Computed values

Calculations on CoBF5 (space group C2/c) with r²SCAN+U yield a max. phonon frequency of 1145 cm^-1, a zone-center wavenumber νLO of the highest longitudinal mode of 1145 cm^-1, an average phonon frequency ⟨ω⟩ of 407 cm^-1, a Debye temperature from the mean phonon frequency of 780 K, a widest gap in the phonon density of states of 224 cm^-1 and a zero-point vibrational energy (ZPVE) of 75.6 meV/atom.
Calculations on LaAuSb (space group P63/mmc) with r²SCAN+rVV10 (remark: may be too low, without LO-TO splitting) yield a max. phonon frequency of 155 cm^-1.
With r²SCAN+rVV10, we obtain for RbMgAuSe2 (space group Cmme) a max. phonon frequency of 347 cm^-1, an average phonon frequency ⟨ω⟩ of 127 cm^-1, a Debye temperature from the mean phonon frequency of 244 K, a widest gap in the phonon density of states of 29 cm^-1, a zero-point vibrational energy (ZPVE) of 23.7 meV/atom and a specific heat at constant volume at 298 K of 0.256 J g⁻¹ K⁻¹.
Calculations on TiK2S3 (space group C2/c) with r²SCAN+rVV10 yield a max. phonon frequency of 501 cm^-1, a zone-center wavenumber νLO of the highest longitudinal mode of 501 cm^-1, an average phonon frequency ⟨ω⟩ of 187 cm^-1, a Debye temperature from the mean phonon frequency of 358 K, a widest gap in the phonon density of states of 25 cm^-1 and a zero-point vibrational energy (ZPVE) of 34.7 meV/atom.
Calculations on GaPdSc (space group Pnma) with DFT (r2SCAN) yield a max. phonon frequency of 267 cm^-1, an average phonon frequency ⟨ω⟩ of 152 cm^-1, a Debye temperature from the mean phonon frequency of 292 K, a widest gap in the phonon density of states of 0 cm^-1, a zero-point vibrational energy (ZPVE) of 28.3 meV/atom and a specific heat at constant volume at 298 K of 0.322 J g⁻¹ K⁻¹.
Calculations on SiSe (space group Imma) with r²SCAN+rVV10 (remark: has imaginary modes; may be too low, without LO-TO splitting) yield a max. phonon frequency of 526 cm^-1.
With DFT (r2SCAN), we obtain for In2SiO5 (space group Pnnm) a max. phonon frequency of 995 cm^-1, an average phonon frequency ⟨ω⟩ of 414 cm^-1, a Debye temperature from the mean phonon frequency of 794 K, a widest gap in the phonon density of states of 52 cm^-1, a zero-point vibrational energy (ZPVE) of 76.9 meV/atom and a specific heat at constant volume at 298 K of 0.420 J g⁻¹ K⁻¹.
Calculations on alpha-Cu2As2O7 with DFT (r2SCAN) yield a max. phonon frequency of 963 cm^-1, a zone-center wavenumber νLO of the highest longitudinal mode of 963 cm^-1, an average phonon frequency ⟨ω⟩ of 387 cm^-1, a Debye temperature from the mean phonon frequency of 742 K, a widest gap in the phonon density of states of 201 cm^-1 and a zero-point vibrational energy (ZPVE) of 71.9 meV/atom.
With DFT (r2SCAN), we obtain for ZrY3O6 (space group R-3) (remark: has imaginary modes; may be too low, without LO-TO splitting) a max. phonon frequency of 703 cm^-1.
Calculations on Mg(ClO3)2·2H2O (space group P2_1/c) with r²SCAN+rVV10 yield a max. phonon frequency of 3647 cm^-1, a zone-center wavenumber νLO of the highest longitudinal mode of 3647 cm^-1, an average phonon frequency ⟨ω⟩ of 763 cm^-1, a Debye temperature from the mean phonon frequency of 1463 K, a widest gap in the phonon density of states of 1820 cm^-1 and a zero-point vibrational energy (ZPVE) of 141.8 meV/atom.
Calculations on Ta4Sr5O15 (space group P-3c1) with DFT (r2SCAN) yield a max. phonon frequency of 876 cm^-1, an average phonon frequency ⟨ω⟩ of 324 cm^-1, a Debye temperature from the mean phonon frequency of 621 K, a widest gap in the phonon density of states of 51 cm^-1, a zero-point vibrational energy (ZPVE) of 60.2 meV/atom and a specific heat at constant volume at 298 K of 0.339 J g⁻¹ K⁻¹.
With DFT (r2SCAN), we obtain for Ag3SbS4 (space group Pmn2_1) a max. phonon frequency of 366 cm^-1, a zone-center wavenumber νLO of the highest longitudinal mode of 364 cm^-1, an average phonon frequency ⟨ω⟩ of 159 cm^-1, a Debye temperature from the mean phonon frequency of 304 K, a widest gap in the phonon density of states of 83 cm^-1 and a zero-point vibrational energy (ZPVE) of 29.5 meV/atom.
With DFT (r2SCAN), we obtain for CoAuS2 (space group P63/mmc) a max. phonon frequency of 437 cm^-1, an average phonon frequency ⟨ω⟩ of 256 cm^-1, a Debye temperature from the mean phonon frequency of 491 K, a widest gap in the phonon density of states of 0 cm^-1, a zero-point vibrational energy (ZPVE) of 47.6 meV/atom and a specific heat at constant volume at 298 K of 0.268 J g⁻¹ K⁻¹.
With DFT (r2SCAN), we obtain for MgAl(HPO4)(PO4)·2H2O (space group P2_1) a max. phonon frequency of 3759 cm^-1, a zone-center wavenumber νLO of the highest longitudinal mode of 3759 cm^-1, an average phonon frequency ⟨ω⟩ of 813 cm^-1, a Debye temperature from the mean phonon frequency of 1560 K, a widest gap in the phonon density of states of 1191 cm^-1 and a zero-point vibrational energy (ZPVE) of 151.2 meV/atom.
Calculations on CaRu2O6 (space group Pnma) with DFT (r2SCAN) yield a max. phonon frequency of 759 cm^-1, an average phonon frequency ⟨ω⟩ of 367 cm^-1, a Debye temperature from the mean phonon frequency of 705 K, a widest gap in the phonon density of states of 0 cm^-1, a zero-point vibrational energy (ZPVE) of 68.3 meV/atom and a specific heat at constant volume at 298 K of 0.504 J g⁻¹ K⁻¹.
Calculations on InCrSe3 (space group Pnma) with r²SCAN+rVV10 yield a max. phonon frequency of 280 cm^-1, a zone-center wavenumber νLO of the highest longitudinal mode of 279 cm^-1, an average phonon frequency ⟨ω⟩ of 159 cm^-1, a Debye temperature from the mean phonon frequency of 305 K, a widest gap in the phonon density of states of 30 cm^-1 and a zero-point vibrational energy (ZPVE) of 29.6 meV/atom.
With DFT (r2SCAN), we obtain for Cu4Ti3 (space group I4/mmm) a max. phonon frequency of 322 cm^-1.
Calculations on GeV4Se4S4 (space group F-43m) with DFT (r2SCAN) (remark: may be too low, without LO-TO splitting) yield a max. phonon frequency of 425 cm^-1.
With DFT (r2SCAN), we obtain for monticellite (MgCaSiO4) a max. phonon frequency of 1048 cm^-1, a zone-center wavenumber νLO of the highest longitudinal mode of 1048 cm^-1, an average phonon frequency ⟨ω⟩ of 440 cm^-1, a Debye temperature from the mean phonon frequency of 845 K, a widest gap in the phonon density of states of 198 cm^-1 and a zero-point vibrational energy (ZPVE) of 81.9 meV/atom. As measured, it has a Debye temperature of 570 K (298 K, from elastic constants).
With DFT (r2SCAN), we obtain for MgSrB2O5 (space group P2_1/c) a max. phonon frequency of 1484 cm^-1, a zone-center wavenumber νLO of the highest longitudinal mode of 1484 cm^-1, an average phonon frequency ⟨ω⟩ of 536 cm^-1, a Debye temperature from the mean phonon frequency of 1028 K, a widest gap in the phonon density of states of 152 cm^-1 and a zero-point vibrational energy (ZPVE) of 99.7 meV/atom.
Calculations on ScY3S6 (space group R-3) with DFT (r2SCAN) yield a max. phonon frequency of 379 cm^-1, a zone-center wavenumber νLO of the highest longitudinal mode of 379 cm^-1, an average phonon frequency ⟨ω⟩ of 203 cm^-1, a Debye temperature from the mean phonon frequency of 389 K, a widest gap in the phonon density of states of 0 cm^-1 and a zero-point vibrational energy (ZPVE) of 37.7 meV/atom.
With DFT (r2SCAN), we obtain for Cr3AlMn2Se8 (space group R-3m) a max. phonon frequency of 333 cm^-1, a zone-center wavenumber νLO of the highest longitudinal mode of 330 cm^-1, an average phonon frequency ⟨ω⟩ of 179 cm^-1, a Debye temperature from the mean phonon frequency of 343 K, a widest gap in the phonon density of states of 8 cm^-1 and a zero-point vibrational energy (ZPVE) of 33.3 meV/atom.
With r²SCAN+U, we obtain for wolframite-type MnMoO4 (space group P2/c) a max. phonon frequency of 858 cm^-1, a zone-center wavenumber νLO of the highest longitudinal mode of 857 cm^-1, an average phonon frequency ⟨ω⟩ of 373 cm^-1, a Debye temperature from the mean phonon frequency of 715 K, a widest gap in the phonon density of states of 19 cm^-1 and a zero-point vibrational energy (ZPVE) of 69.3 meV/atom.
With r²SCAN+rVV10, we obtain for TlCuSO5H (space group P2_1/m) a max. phonon frequency of 3670 cm^-1, a zone-center wavenumber νLO of the highest longitudinal mode of 3666 cm^-1, an average phonon frequency ⟨ω⟩ of 555 cm^-1, a Debye temperature from the mean phonon frequency of 1065 K, a widest gap in the phonon density of states of 2454 cm^-1 and a zero-point vibrational energy (ZPVE) of 103.3 meV/atom.